DFT results

When As_Cu at the (111) extrinsic stacking fault in Cu (Fm-3m) is calculated with RPBE on r²SCAN geometries (remark: not checked against measurements), the E_seg at the site nearest the fault plane, negative for binding is -0.096 eV. When H interstitial at the (111) intrinsic stacking fault in Ir (Fm-3m) is calculated with PBEsol on r²SCAN geometries (remark: not checked against measurements), the ΔE_seg, most favourable site in the fault, negative values favouring segregation is 0.009 eV. When H interstitial at the (111) intrinsic stacking fault in AlAs (F-43m) (q = +1) is calculated with PBEsol on r²SCAN geometries (remark: not checked against measurements), the minimum segregation energy over sites in the planar fault, for the side of the polar fault on which the defect has the lower energy, negative if bound to the fault is -0.044 eV. We ran HSE06 on r²SCAN geometries on bromine on a sulfur site at an I2-type (0001) stacking fault in CdS (P63mc) (q = +1) (remark: not checked against measurements) and found that its dopant segregation energy at the site closest to the fault plane, taken from the side of the polar fault with the lower dopant energy, negative values meaning segregation is favored is 0.020 eV and its minimum segregation energy over sites near the planar fault, for the side of the polar fault on which the defect has the lower energy, negative if bound to the fault is 0.000 eV.